Calculations on (ethylcyclopentadienyl)(pyrrolyl)ruthenium adsorbed on distorted bare cubic TaN(100) surface (supercell area of 1.54 nm²) with r2SCAN+rVV10 (remark: a structure isn't fully relaxed; the adsorbed molecule has a nearly broken bond; the ideal slab's distortion is peculiar to this cell) yield a change in the cell's dipole moment on adsorption (positive if its positive end points outward) of 0.24 e Å, a change in work function on adsorption of -0.22 eV, a zero-point correction to the adsorption energy of 0.00 eV and a harmonic entropy of adsorption (250 °C, 1 bar) of -195 J/(mol K).
With r2SCAN+rVV10, we obtain for (1-ethyl-1,4-cyclohexadiene)(ethylbenzene)ruthenium adsorbed on α-cristobalite SiO2(101) with 4.9 Q³ silanols per nm² (supercell area of 1.63 nm²) a change in the cell's dipole moment on adsorption (positive if its positive end points outward) of 0.67 e Å, a zero-point correction to the adsorption energy of 0.05 eV and a harmonic entropy of adsorption (250 °C, 1 bar) of -206 J/(mol K).
With r2SCAN+rVV10, we obtain for tris(cyclopentadienyl)lanthanum adsorbed on clean (100)-oriented TiN surface (supercell area of 1.16 nm²) a change in the cell's dipole moment on adsorption (positive if its positive end points outward) of -0.21 e Å, a change in work function on adsorption of 0.30 eV, a zero-point correction to the adsorption energy of 0.02 eV and a harmonic entropy of adsorption (250 °C, 1 bar) of -203 J/(mol K).
With r2SCAN+rVV10, we obtain for NH3 adsorbed on a full inhibitor layer of butanethiol (bound by BuSH → C4H9S* + ½ H2; 6.1 per nm²) on clean W(110) (supercell area of 1.48 nm²) (remark: includes a rearrangement of the surface) a change in the cell's dipole moment on adsorption (positive if its positive end points outward) of 0.00 e Å, a change in work function on adsorption of 0.00 eV, a zero-point correction to the adsorption energy of 0.14 eV and a harmonic entropy of adsorption (250 °C, 1 bar) of -158 J/(mol K).
With r2SCAN+rVV10, we obtain for H2 adsorbed on Cu2O(100) with 5.6 bridging OH per nm² (a model of copper's native oxide), carrying the product of O-H* + Ru(EtCp)(dmpd) → O-Ru(EtCp)* + Hdmpd (supercell area of 1.43 nm²) (remark: the precursor's own reaction is doubtful) a change in the cell's dipole moment on adsorption (positive if its positive end points outward) of 0.00 e Å, a zero-point correction to the adsorption energy of 0.06 eV and a harmonic entropy of adsorption (250 °C, 1 bar) of -77 J/(mol K).
With r2SCAN+rVV10, we obtain for tricarbonyl(trimethylenemethane)ruthenium adsorbed on hydrogen-terminated silicon (110) surface with one H atom on each topmost Si (supercell area of 1.25 nm²) a change in the cell's dipole moment on adsorption (positive if its positive end points outward) of 0.08 e Å, a zero-point correction to the adsorption energy of 0.01 eV and a harmonic entropy of adsorption (250 °C, 1 bar) of -168 J/(mol K).
Calculations on tetrakis(dimethylamido)zirconium adsorbed on model Ru native oxide: disordered RuO2 overlayer on Ru(0001), 3.8 OH per nm² (supercell area of 1.57 nm²) with r2SCAN+rVV10 (remark: includes a change of the surface's moments; includes a rearrangement of the surface; one patch of a glass that a learned potential made) yield a change in the cell's dipole moment on adsorption (positive if its positive end points outward) of 1.19 e Å, a change in work function on adsorption of -1.37 eV, a zero-point correction to the adsorption energy of 0.18 eV and a harmonic entropy of adsorption (250 °C, 1 bar) of -287 J/(mol K).
With r2SCAN+rVV10, we obtain for bis(cyclopentadienyl)ruthenium adsorbed on (0001) face of 4H-SiC with a single OH on every outermost silicon (supercell area of 0.98 nm²) (remark: on the hexagonally stacked one of this polytype's two terraces) a change in the cell's dipole moment on adsorption (positive if its positive end points outward) of 0.02 e Å, a zero-point correction to the adsorption energy of 0.03 eV and a harmonic entropy of adsorption (250 °C, 1 bar) of -159 J/(mol K).